[r²SCAN] ZrFe4Si2 in Pnnm: largest atomic magnetic moment = 2.58 μB, magnetization = 1.15 T, Fermi-level spin polarization magnitude = 4 %, ferromagnetic stabilization energy relative to the lowest competing magnetic order = 4 meV per magnetic atom